Computed values

Q: What does PBEsol ΔSCF on r2SCAN+rVV10 geometries give for a surface Hf atom (bonded to 5 O, and to O of the adsorbate; 0.9 Å below the adsorbate-free surface's top heavy atom; one of 2 alike) beside reacted EtOH (split into C2H5O (on Hf) and H (on O)) on bare, unpassivated (001) surface of the monoclinic polymorph of HfO2 (at a coverage of 0.95/nm²) (remark: its lab check passed, but had no case like this; the surface is metastable, as it has a lower form; other products may be lower; less sure for a transition metal in a compound)?
A: The XPS chemical shift of Hf 4f7/2 from the substrate component is 0.05 eV.

Task: estimate the HSE result for AlN (wurtzite), Sc content 45.8% of cation sites (0 GPa, Al26Sc22N48 quasirandom supercell, single configuration, one polar domain) (remark: uncertain, as one strain is very soft).
Answer: piezoelectric charge coefficient (d31) -23.5 pm/V and piezoelectric charge coefficient (d15) -1.5 pm/V

Task: estimate the r²SCAN result for a near-interface trivalent carbon defect (C in place of a top-layer Si, bound to three C) in model 4 of the polar-face SiO2/4H-SiC stack (0.9 Å into the 4H-SiC from interface 1, the Si face, (0001), of 4H-SiC against SiO2, total charge 0, reaction: C• + H2 → C-H + H) (remark: one path at one site in one model; the same calculation in HSE06 missed its lab check).
Answer: E_IS relative to neutral DB + H2(g) 0.11 eV, transition-state energy relative to the isolated neutral dangling bond and gas-phase H2 0.68 eV, final-state energy, E_FS, with the bare neutral dangling bond and H2 in the gas phase as the energy zero 0.57 eV and reaction energy at infinite separation of reactants and products 0.61 eV

Q: What does LDA give for wurtzite ZnO with Sr on 25% of the cation sites (stress-free, one quasi-random Zn36Sr12O48 cell, single domain) (remark: the same calculation in r2SCAN+rVV10 missed its lab check)?
A: The d33,f of a substrate-clamped film along the c axis is 9.52 pm/V.

Task: estimate the r2SCAN+rVV10 result for cobalt cluster (n = 6) on a bare TiC(100) substrate (putative global minimum, unreacted with the surface) (remark: this method missed its lab check; rests on an intact structure that is metastable against reacting with the surface).
Answer: single-atom removal energy, referenced to an isolated adatom on the surface 1.32 eV and energy to split into supported clusters of 4 and 2 atoms 1.42 eV

Q: What does BEEF-vdW on rescaled rev-vdW-DF2 geometries give for Al/Rh-terminated RhAl(110) with one Al atom 2.2 Å below the surface replaced by Ga (remark: the same calculation in rev-vdW-DF2 missed its lab check on pure metals)?
A: The E_subst for Ga replacing Al, with μ(Ga) = E(GaH3, gas) − (3/2)E(H2, gas) and μ(Al) = E(solid Al) per atom is -0.53 eV and the ΔE_seg (this site minus the equivalent site at 4.3 Å depth) is -0.03 eV.

Task: estimate the RPBE//r2SCAN+rVV10 result for the etch step *GaF2 + *N + HF(g) + H2O(g) → *GaF2-F + *N-H + H2O(g) (HF splitting its H-F bond over GaF2 and N, with H2O as the proton's relay) on GaN(0001), with three F for every four top Ga atoms (A = 1.05 nm² per surface cell) (remark: not checked against measurements; other bonds change too; the polar slab has an unscreened field).
Answer: ΔE (separated reactants → separated products) 0.04 eV

Task: estimate the LAK ΔSCF on r2SCAN geometries result for a Ga atom (with a share of the trapped electrons; neighbours O at 1.88, 1.92 and 1.94 Å; nearest metal Ga at 2.41 Å; 3.23 Å from the defect) at interstitial H (charge -1; as a hydroxyl; nearest metals Ga at 2.3 Å, Ga at 2.4 Å, Ga at 2.4 Å, Ga at 2.9 Å and Ga at 3.0 Å) in amorphous gallium zinc oxide with an atomic Ga:Zn ratio of 5:1 (remark: not checked against measurements; a learned potential made the glass; metals trap two of the electrons, and in HSE06 such forms are almost never as stable as charge +1; without the cell's charged background, about 0.2 eV higher per unit of positive charge).
Answer: Ga 2p chemical shift in binding energy, referenced to the average of all Ga sites in the defect-free film -0.61 eV

Task: estimate the RPBE-D3//r2SCAN+rVV10 result for trisilylamine adsorbed on α-quartz SiO2(0001) with 9.7 geminal silanols per nm² (coverage 0.70 per nm², intact) (remark: the same calculation in r2SCAN+rVV10 missed its lab check).
Answer: binding energy to the surface (negative if bound) -0.42 eV

Q: What does transition-state theory on rev-vdW-DF2//r2SCAN+rVV10 give for bis(ethylcyclopentadienyl)ruthenium adsorbed on a full inhibitor layer of butanethiol (bound by BuSH → C4H9S* + ½ H2; 5.9 per nm²) on bare Mo(110) (1.54 nm² cell, gas at 10 Pa) (remark: not checked against measurements; with estimated vibrations)?
A: The log10(equilibrium coverage) of the molecularly adsorbed species at 250 °C, as a fraction of sites and with reactions neglected is -11.0.

Task: estimate the rev-vdW-DF2 result for the loss of one H atom from adsorbed Ti(NH3)Cl2 to the N/Ti-terminated TiN(100) surface, leaving Ti(NH2)Cl2* and H* (remark: this method puts whole depositions too far uphill).
Answer: reaction energy with each species adsorbed separately -0.33 eV

Task: estimate the r²SCAN result for a Zn atom (with a share of the trapped electrons; neighbours O at 1.96, 2.00 and 2.08 Å; nearest metal Zn at 2.58 Å; 5.12 Å from the defect) at interstitial H (charge -1; as a hydroxyl; nearest metals Zn at 2.5 Å, In at 2.5 Å, Zn at 2.6 Å, Zn at 2.6 Å and In at 2.7 Å) in amorphous oxide with a metal composition of In:Ga:Zn = 1:1:4 (remark: not checked against measurements; a learned potential made the glass; it may ionize in a larger cell; metals trap two of the electrons, and in HSE06 such forms are almost never as stable as charge +1; includes a lasting rearrangement of the glass; without the cell's charged background, about 0.2 eV higher per unit of positive charge; with the core hole its sign may differ).
Answer: Zn 1s XPS binding energy shift (initial-state approximation) referenced to the mean of all Zn sites in the defect-free film 0.80 eV and initial-state ΔBE(Zn 1s) vs. the same atom without the defect 0.69 eV

Q: What does CCSD(T)//ωB97X-D3(BJ) give for gaseous InHF2 (name: difluorohydridoindium) (remark: not checked against measurements)?
A: The vertical ionization potential is 12.90 eV, the adiabatic ionisation potential (AIP) for forming the rearranged cation is 8.92 eV, the vertical first electron affinity is 0.23 eV, the adiabatic electron affinity EA_ad is 1.50 eV and the first VDE of the corresponding monoanion is 2.54 eV.

Q: What does PBEsol ΔSCF on HSE06 geometries give for an O atom (bonded to 1 H at 0.96 Å and 3 Hf at 2.13 to 2.64 Å; bonded to the added H; 2.9 Å into the amorphous HfO2 from the interface) at interstitial H (charge +1; 2.2 Å into the amorphous HfO2 from the interface) in a stack of HfO2 on Si(001) (remark: atoms' shifts narrowly missed their lab check; one small model of the interface)?
A: The O 1s core-level shift relative to the same atom in the defect-free structure is 2.28 eV, the O 1s ΔBE, initial-state part (with defect minus without, same atom) is 1.59 eV and the core-hole screening contribution to the O 1s shift with respect to the same atom in the absence of the defect is 0.69 eV.

Task: estimate the r2SCAN+rVV10 result for a Pca2_1 ZrO2 (110) slab in vacuum (8 cation layers) (polar along c, each face carrying 2 × 2 F in place of 2 O per 37 Å²) (remark: not checked against measurements; the k-mesh can miss a band edge).
Answer: average bulk-based EA of the two surfaces 5.11 eV

Task: estimate the r²SCAN result for glide on (111) with slip vector 1/2[1-10] in InAs (#216) (cut between bilayers, i.e. shuffle set).
Answer: magnitude of the slip vector 4.320 angstrom

Q: What does optB88-vdW//r2SCAN+rVV10 give for the reaction O-H* + Ru(EtCp)2 → O-Ru(EtCp)* + EtCpH (Ru(EtCp)2 = bis(ethylcyclopentadienyl)ruthenium) on amorphous MoO3 with 4.1 OH per nm² (a model of molybdenum's native oxide) (1.46 nm² cell) (remark: not checked against measurements; one patch of a glass that a learned potential made)?
A: The reaction energy to the adsorbed products, relative to the separated reactants is -0.94 eV, the reaction energy between isolated reactants and isolated products is 0.31 eV, the net reaction energy with reactants and products at infinite separation and the surface annealed is 0.37 eV and the desorption energy E_des of the gas-phase product is 1.25 eV.

Q: What does ωB97M-V//ωB97X-D3(BJ) give for the MoCl + I⁺ + 2e⁻ channel in the electron ionization of gas-phase MoClI (remark: not checked against measurements; includes a large, rough spin-orbit shift)?
A: The 0 K thermochemical threshold energy is 12.89 eV.

Task: estimate the PW6B95-D3(BJ)//ωB97X-D3(BJ) result for the addition reaction RuO4 + CH3OH → RuO3(CH3O)(OH) in the gas phase (remark: not checked against measurements).
Answer: enthalpic barrier at 298 K from infinitely separated reactants along the singlet reaction path 111.2 kJ/mol

Task: estimate the HSE06 + Boltzmann transport with a constant mean free path result for Cu (geometry optimized at the r²SCAN level) (remark: not checked against measurements).
Answer: orbital MR (B ⊥ I, Bλ = 100 T nm, three-axis average) 0.028 %, orbital MR (B ⊥ I, Bλ = 1000 T nm, three-axis average) 1.9 %, orbital LMR at B × MFP = 100 T nm (mean of three axes) 0.061 % and orbital LMR at B × MFP = 1000 T nm (mean of three axes) 4.4 %

Q: What does GGA-PBEsol give for Mg and Mo co-doped wurtzite AlN (25% and 8.33% of cation sites, respectively) (σ = 0, single SQS configuration, Al32Mg12Mo4N48) (remark: the same calculation in HSE06 missed its lab check)?
A: The computed band-gap energy (counting any defect levels) is 0.18 eV.

Task: estimate the RPBE//rev-vdW-DF2 result for the reaction TiI* → Ti* + I* on Si-terminated TiSi(210) (axes b < c < a) (remark: this method puts whole depositions too far uphill).
Answer: reaction energy with each species adsorbed separately 1.16 eV

Q: What does LDA give for layered hexagonal (held flat) AlN with Ca on 4.17% of the cation sites and Ti on 4.17% of the cation sites (stress-free, one quasi-random Al44Ca2Ti2N48 cell) (remark: not checked against measurements)?
A: The energy relative to the wurtzite phase is 153.0 meV per formula unit.

Task: estimate the r2SCAN+rVV10 result for BCl3 adsorbed on bare rutile-phase SnO2(110) (undissociated, 0.78 molecules/nm²) (remark: at best metastable, as a reacted form is lower in r2SCAN+rVV10).
Answer: net Bader charge of the adsorbate 0.25 e and vacuum level shift ΔE_vac due to adsorption -0.07 eV